DFT results

crystal & case & theory & remark & ground-state intrinsic atomic orbital charge q$_{IAO}$ of O [e] \\
\hline
HfO$_{2}$-on-SiO$_{2}$ dielectric stack on the (001) surface of silicon & O atom (bonded to 2 Si at 1.61 to 1.70 Å with an angle of 160°; 1.7 Å from the defect's centre; at the Si/SiO2 interface at the channel's lower face) at a Si dangling bond (backed by two Si and one O) (charge -1; 0.1 Å into the Si from the Si/SiO2 interface at the channel's lower face) in a stack & HSE06 & one small model of the interface & -0.90 \\
nitrided SiO2 on Si(001) & O atom (bonded to 2 Si at 1.61 to 1.64 Å with an angle of 152°; 2.0 Å from the defect's centre; 5.5 Å into the amorphous SiO2 from the interface) at a Si dangling bond (backed by three O) with added F (charge 0; 5.6 Å into the amorphous SiO2 from the interface) in a stack & HSE06 & one small model of the interface & -0.91 \\